According to B3LYP-D4/C-PCM, the first transition state in the aqueous cleavage of the Si-H bond of SiH2(SiH3)-H (a cluster model of silicon) by HF2⁻ (3 further explicit waters, etchant at 1 mol/L, associative path; at this point: Si-F forms and 2 H transfers) has a Si–H distance to the leaving group of 1.484 Å, an absolute value of the imaginary frequency of 140 cm⁻¹, a Si···F distance for the bond being formed of 2.128 Å and an angle between the forming bond and the leaving-group bond of 82 degrees.
At the B3LYP-D4/C-PCM level, the intermediate in the aqueous cleavage of the Si-H bond of Si(GeH3)(SiH3)2-H (a cluster model of SiGe) by water (3 further explicit waters, in pure water, associative path; at this point: adduct) shows a Si–H distance to the leaving group of 1.486 Å, a Si–O distance to the incoming group of 1.797 Å and an angle θ between the newly formed bond and the bond to the leaving group (LG) of 97 degrees.
At the ωB97X-D3(BJ) level, the gas-phase reaction between SiH(CH3)3 and atomic O yielding Si(CH3)3 and OH by abstraction shows a bond length r(Si–H) (reactant 1, reacting bond) of 1.49 Å, a Mayer bond order (MBO) of the reactive Si–H bond in the first reactant of 0.94 and a Hirshfeld charge of Si in the first reactant of 0.36 e.
At the B3LYP-D4/C-PCM level, the second transition state in the aqueous cleavage of the Si-H bond of SiH(SiH3)2-H (a cluster model of silicon) by HF (3 further explicit waters, etchant at 1 mol/L, associative path; at this point: Si-H breaks and H transfer) shows a Si–H distance to the leaving group of 1.824 Å and an absolute value of the imaginary frequency of 606 cm⁻¹.
According to B3LYP-D4/C-PCM, the second transition state in the aqueous oxidation of the Si-H bond of Si(OSiH3)(SiH3)(OH)-H (a cluster model of silicon with oxygen) by H2O2 (3 further explicit waters, etchant at 1 mol/L, multistep oxidation; at this point: H-O forms, Si-H breaks, O-O breaks and H transfer) has a Si–H distance to the leaving group of 1.606 Å and an absolute value of the imaginary frequency of 650 cm⁻¹.
At the ωB97X-D3(BJ) level, the gas-phase addition pathway from MoO2I2 + SiH4 to MoH(O)(SiH3O)I2 shows a Si–H distance in the product (broken bond) of 4.07 Å, a residual Si···H Mayer bond order in the product after cleavage of that bond of 0.00, a new Mo–H bond length in the product of 1.66 Å, a Mayer bond order of the new Mo-H bond in the product of 0.88, a new Si–O bond length in the product of 1.67 Å and a Mayer bond order of the new Si-O bond in the product of 0.95.
According to B3LYP-D4/C-PCM, the second transition state in the aqueous oxidation of the Si-H bond of SiH-H on an edge of a ten-atom cage cut from silicon and capped with H, as on a (100) face (a cluster model of silicon) by HO2⁻ (3 further explicit waters, etchant at 1 mol/L, multistep oxidation; at this point: H-O forms, Si-H breaks, O-O breaks and H transfer) has a Si–H distance to the leaving group of 1.623 Å and an absolute value of the imaginary frequency of 655 cm⁻¹.
At the ωB97X-D3(BJ) level, the gas-phase abstraction SiHCl3 + CF3 → SiCl3 + CHF3 shows a bond length r(Si–H) (reactant 1, reacting bond) of 1.47 Å, a Mayer bond order (MBO) of the reactive Si–H bond in the first reactant of 0.94 and a Hirshfeld charge of Si in the first reactant of 0.35 e.
According to ωB97X-D3(BJ), the gas-phase oxidative addition of SiH2Cl2 to Rh(acac) to form RhH(SiHCl2)(acac) (acac: acetylacetonate) (remark: the bond is only partly broken in the product) has a Si–H distance in the product (broken bond) of 1.83 Å, a residual Si···H Mayer bond order in the product after cleavage of that bond of 0.39, a new Rh–Si bond length in the product of 2.16 Å, a Mayer bond order of the new Rh-Si bond in the product of 1.02, a new Rh–H bond length in the product of 1.60 Å and a Mayer bond order of the new Rh-H bond in the product of 0.58.
At the ωB97X-D3(BJ) level, the insertion channel of the gas-phase SiH2 + Si2H6 reaction leading to Si3H8 shows a Si–H distance in the product (broken bond) of 3.16 Å, a residual Si···H Mayer bond order in the product after cleavage of that bond of 0.00, a Si-Si distance (new bond in the product) of 2.33 Å, a Si-Si Mayer bond order (new bond in the product) of 0.94, a new Si–H bond length in the product of 1.49 Å and a Mayer bond order of the new Si-H bond in the product of 0.95.
According to B3LYP-D4/C-PCM, the second intermediate in the aqueous cleavage of the Si-H bond of Si(OSiH3)2(SiH3)-H (a cluster model of silicon's native oxide) by HF2⁻ (3 further explicit waters, etchant at 1 mol/L, associative path; at this point: adduct) has a Si–H distance to the leaving group of 1.484 Å, a Si–F distance to the incoming group of 1.836 Å and an angle θ between the newly formed bond and the bond to the leaving group (LG) of 86 degrees.
According to ωB97X-D3(BJ), the transition state of the gas-phase ligand exchange MoH2Cp2 + SiH2Cl2 → MoHCp2Cl + SiH3Cl (on the singlet potential energy surface) has an incipient Si–H bond distance of 1.49 Å and a Mayer bond order of the incipient Si···H bond of 0.75.
At the B3LYP-D4/C-PCM level, the first intermediate in the aqueous cleavage of the Si-H bond of SiHF2-H by OH⁻ (3 further explicit waters, etchant at 1 mol/L, associative path; at this point: adduct) shows a Si–H distance to the leaving group of 1.485 Å, a Si–O distance to the incoming group of 1.696 Å and an angle θ between the newly formed bond and the bond to the leaving group (LG) of 119 degrees.
At the B3LYP-D4/C-PCM level, the intermediate in the aqueous cleavage of the Si-H bond of SiHF2-H by F⁻ (3 further explicit waters, etchant at 1 mol/L, associative path; at this point: adduct) shows a Si–H distance to the leaving group of 1.479 Å.
At the B3LYP-D4/C-PCM level, the second transition state in the aqueous cleavage of the Si-H bond of Si(OSiH3)3-H (a cluster model of silicon's native oxide) by water (helped by F⁻) (3 further explicit waters, etchant at 1 mol/L, associative path; at this point: Si-H breaks and H transfer) shows a Si–H distance to the leaving group of 1.727 Å and an absolute value of the imaginary frequency of 472 cm⁻¹.
According to ωB97X-D3(BJ), the transition state of the gas-phase ligand exchange SiH2Cl2 + SiH2Cl2 → SiHCl3 + SiH3Cl (singlet path) has an incipient Si–H bond distance of 1.63 Å and a Mayer bond order of the incipient Si···H bond of 0.42.
According to ωB97X-D3(BJ), the gas-phase ligand exchange SiH2Cl2 + AlH3 → SiH3Cl + AlH2Cl has a r_Si–H (new bond in product 1) of 1.48 Å, a MBO of the newly formed Si–H bond in product 1 of 0.95, a partial atomic charge (Hirshfeld) on Si in product 1 of 0.34 e, a d(Al–Cl) of the new bond in the second product of 2.10 Å, an Al-Cl Mayer BO (bond formed, product 2) of 1.18 and a Hirshfeld partial charge q(Al) in the second product of 0.52 e.
According to ωB97X-D3(BJ), the insertion channel of the gas-phase SiCl2 + SiH2Cl2 reaction leading to SiHCl2SiHCl2 has a Si–H distance in the product (broken bond) of 3.21 Å, a residual Si···H Mayer bond order in the product after cleavage of that bond of 0.00, a Si-Si distance (new bond in the product) of 2.32 Å, a Si-Si Mayer bond order (new bond in the product) of 0.90, a new Si–H bond length in the product of 1.48 Å and a Mayer bond order of the new Si-H bond in the product of 0.94.
At the ωB97X-D3(BJ) level, the transition state of the gas-phase oxidative addition Ru(C2H5)Cp(CO) + SiH2Cl2 → RuH(SiHCl2)(C2H5)Cp(CO) (on the singlet potential energy surface) shows an interatomic distance R(Si-H) of the cleaving bond of 1.47 Å, a bond order (Mayer) of the Si–H bond undergoing cleavage of 0.88, an incipient Ru–Si bond distance of 3.40 Å, a Mayer bond order of the incipient Ru···Si bond of 0.08, an incipient Ru–H bond distance of 2.60 Å and a Mayer bond order of the incipient Ru···H bond of 0.05.
According to ωB97X-D3(BJ), gaseous SiH3Ph⁺ (doublet, cation of: phenylsilane) has a center-to-ligand Si-H separation of 1.476 Å, a center-to-ligand Si-C separation of 1.905 Å, a minimum C-Si-H angle of 105 degrees, a maximum C-Si-H angle of 108 degrees, a H-Si-H bond angle (min.) of 111 degrees and a ∠(H–Si–H)_max of 114 degrees.
According to B3LYP-D4/C-PCM, the first transition state in the aqueous cleavage of the Si-H bond of Si(GeH3)2(OH)-H (a cluster model of SiGe) by HF2⁻ (3 further explicit waters, etchant at 1 mol/L, associative path; at this point: Si-F forms) has a Si–H distance to the leaving group of 1.487 Å, an absolute value of the imaginary frequency of 102 cm⁻¹, a Si···F distance for the bond being formed of 2.127 Å and an angle between the forming bond and the leaving-group bond of 81 degrees.
According to ωB97X-D3(BJ), gaseous SiH2(NHMe2)⁺ (doublet, cation of: (dimethylamine)dihydridosilicon) has a center-to-ligand Si-H separation of 1.481 Å, a distance between Si and N of 1.878 Å, a H–Si–H valence angle of 116 degrees, a minimum H-Si-N angle of 102 degrees and a maximum H-Si-N angle of 104 degrees.
According to B3LYP-D4/C-PCM, the first transition state in the aqueous cleavage of the Si-H bond of Si(OH)2F-H by water (3 further explicit waters, in pure water, associative path; at this point: Si-O forms and 2 H transfers) has a Si–H distance to the leaving group of 1.483 Å, an absolute value of the imaginary frequency of 669 cm⁻¹, a Si···O distance for the bond being formed of 1.817 Å and an angle between the forming bond and the leaving-group bond of 91 degrees.
At the ωB97X-D3(BJ) level, the transition state of the gas-phase oxidative addition Rh(acac)(cod) + SiH2Cl2 → RhH(SiHCl2)(acac)(cod) (singlet path; acac: acetylacetonate, cod: 1,5-cyclooctadiene) shows an interatomic distance R(Si-H) of the cleaving bond of 1.50 Å, a bond order (Mayer) of the Si–H bond undergoing cleavage of 0.77, an incipient Rh–Si bond distance of 2.72 Å, a Mayer bond order of the incipient Rh···Si bond of 0.29, an incipient Rh–H bond distance of 1.96 Å and a Mayer bond order of the incipient Rh···H bond of 0.19.
According to B3LYP-D4/C-PCM, the second transition state in the aqueous oxidation of the Si-H bond of Si(OSiH3)(SiH3)(OH)-H (a cluster model of silicon with oxygen) by peracetic acid (3 further explicit waters, etchant at 1 mol/L, multistep oxidation; at this point: H-O forms, Si-H breaks, O-O breaks and H transfer) has a Si–H distance to the leaving group of 1.579 Å and an absolute value of the imaginary frequency of 485 cm⁻¹.
According to ωB97X-D3(BJ), the gas-phase silyl-transfer TS leading from the reactants SiH(CH3)3 and Si2H6 to the products CH3Si(CH3)2SiH3 and SiH4 (on the singlet potential energy surface) has an interatomic distance R(Si-H) of the cleaving bond of 1.73 Å, a bond order (Mayer) of the Si–H bond undergoing cleavage of 0.36, an interatomic distance of the Si–Si bond undergoing cleavage of 2.54 Å, a Mayer bond order of the breaking Si-Si bond of 0.57, an interatomic distance of the nascent Si-Si bond of 2.65 Å and a Mayer bond index of the incipient Si–Si bond of 0.44.
According to B3LYP-D4/C-PCM, the second transition state in the aqueous oxidation of the Si-H bond of SiH-H on an edge of a ten-atom cage cut from silicon and capped with H, as on a (100) face (a cluster model of silicon) by peracetic acid (3 further explicit waters, etchant at 1 mol/L, multistep oxidation; at this point: H-O forms, Si-H breaks, O-O breaks and H transfer) has a Si–H distance to the leaving group of 1.562 Å and an absolute value of the imaginary frequency of 582 cm⁻¹.
According to B3LYP-D4/C-PCM, the second intermediate in the aqueous oxidation of the Si-H bond of SiH2F-H by H2O2 (3 further explicit waters, etchant at 1 mol/L, multistep oxidation; at this point: adduct) has a Si–H distance to the leaving group of 1.489 Å, a Si–O distance to the incoming group of 1.945 Å and an angle θ between the newly formed bond and the bond to the leaving group (LG) of 81 degrees.
At the ωB97X-D3(BJ) level, the gas-phase abstraction SiH2Cl2 + CF3 → SiHCl2 + CHF3 shows a bond length r(Si–H) (reactant 1, reacting bond) of 1.47 Å, a Mayer bond order (MBO) of the reactive Si–H bond in the first reactant of 0.94 and a Hirshfeld charge of Si in the first reactant of 0.35 e.
At the ωB97X-D3(BJ) level, gaseous SiH2(CO) (name: carbonyldihydridosilicon) shows a center-to-ligand Si-H separation of 1.511 Å, a distance between Si and C of 1.896 Å, a ∠C–Si–H of 86 degrees and a H–Si–H valence angle of 98 degrees.
At the ωB97X-D3(BJ) level, gaseous SiH(OMe)3 (name: trimethoxysilane) shows a center-to-ligand Si-H separation of 1.479 Å, a shortest distance from the central silicon atom to a ligand oxygen atom of 1.629 Å, a longest centre–ligand distance r_max(Si–O) of 1.641 Å, a minimum H-Si-O angle of 106 degrees, a maximum H-Si-O angle of 113 degrees and an O-Si-O bond angle (min.) of 106 degrees.
At the ωB97X-D3(BJ) level, the gas-phase silyl-transfer TS leading from the reactants SiH2I2 and Si2H6 to the products SiH3SiHI2 and SiH4 (on the singlet potential energy surface) shows an incipient Si–H bond distance of 1.79 Å and a Mayer bond order of the incipient Si···H bond of 0.32.